First-principles data

* BiScMoO6 in P-31c: DFT (r2SCAN) E_hull 75 meV/atom, E_coh 5.58 eV/atom, mass density 6.24 g/cc, formation energy per atom including spin-orbit coupling -2.297 eV/atom